First-principles data

r²SCAN predicts that Ba2MnFeO6 in R-3m has a density of 6.22 g/cc, an E_hull (compound itself excluded from the hull) of 5 meV/atom and an E_coh per atom of 5.34 eV per atom.
r²SCAN predicts that Ba3SrSnTeS4 in P4/nmm, tetragonal has a density of 4.53 g/cc and an E_coh per atom of 4.49 eV per atom.
r²SCAN+U predicts that orthorhombic LaTiO3 in Pnma has a density of 6.18 g/cc and an E_hull (compound itself excluded from the hull) of -72 meV/atom.
r²SCAN predicts that CaNiN in P42/mmc has a density of 4.28 g/cc and an E_coh per atom of 4.60 eV per atom.
r²SCAN predicts that ScTiVMoC4 in P3m1, trigonal has a density of 5.81 g/cc, an E_coh per atom of 6.75 eV per atom and a Fermi-level density of states of 0.38 per eV per atom.
GGA-PBE gives ReO3 in P6322 a density of 8.37 g/cc, an E_hull (compound itself excluded from the hull) of 111 meV/atom, an E_coh per atom of 5.86 eV per atom and a Fermi-level density of states of 0.21 per eV per atom. Experiment gives ReO3 (Pm-3m) a density of 7.43 g/cm³.
r²SCAN+rVV10 gives CdPtCl6 in R-3, rhombohedral a density of 4.80 g/cc, an E_hull (compound itself excluded from the hull) of 19 meV/atom and an E_coh per atom of 2.83 eV per atom.
r²SCAN+rVV10 predicts that CaNi(CN)2 in R3m, rhombohedral has a density of 3.23 g/cc, an E_coh per atom of 5.58 eV per atom and a Fermi-level density of states of 0.225 per eV per atom.